Calculated properties

1T-SnS2, ultrathin sheet, number of layers: 2 by r2SCAN+D3(BJ)-ATM → electron affinity 5.2 eV [expt.: SnS2 (P-3m1): electron affinity 4.2 eV]
trigonal scandium aluminum nitride ScAlN2 (P3m1, #156), (11-20) slab, film thickness 6.7 Å by DFT (PBE) → electron affinity 2.2 eV
HgTe (F-43m), (110) surface, 6.9 Å film by DFT (PBE) → electron affinity 4.0 eV [expt.: HgTe (F-43m): electron affinity 5.5 eV]
ZrSSe (R3m), sheet, 3 layers by DFT-LDA (remark: doubtful) → electron affinity 6.1 eV